Computed values

Calculations on BeAu<sub>2</sub>I<sub>3</sub>Br in Cm, no. 8 with PBEsol yield an electron effective mass of 0.23 m_e.
Calculations on ScAs3Se6 in R3m with mBEEF yield an electron effective mass of 0.20 m_e.
With LDA, we obtain for NaLiTe in P4/nmm, no. 129 an electron effective mass of 0.44 m_e.
Calculations on LiNbIrTl in F-43m, no. 216 with PBEsol yield an electron effective mass of 0.36 m_e.
Calculations on HfSe<sub>2</sub>I<sub>2</sub> in C2/m, no. 12 with GAM yield an electron effective mass of 0.99 m_e.
Calculations on MgZn3S3Te in P3m1 with PBEsol yield an electron effective mass of 0.16 m_e.
Calculations on Zn5SSe3Te in R3m with r2SCAN+rVV10 yield an electron effective mass of 0.14 m_e.
Calculations on YScAlN3 in C2/m with r2SCAN yield an electron effective mass of 0.32 m_e.
With r2SCAN+D3(BJ)-ATM, we obtain for Sc<sub>2</sub>In<sub>2</sub>Y<sub>3</sub>N<sub>7</sub> in R3m, no. 160 an electron effective mass of 0.47 m_e.
With r2SCAN+D3(BJ)-ATM, we obtain for TlInTi<sub>2</sub>O<sub>7</sub> in C2, no. 5 an electron effective mass of 0.94 m_e.
Calculations on AuTlI<sub>2</sub>Br<sub>2</sub> in C2/c, no. 15 with r2SCAN+rVV10 yield an electron effective mass of 0.53 m_e.
Calculations on CaSF<sub>6</sub> in C2, no. 5 with WC (remark: doubtful) yield an electron effective mass of 3.78 m_e.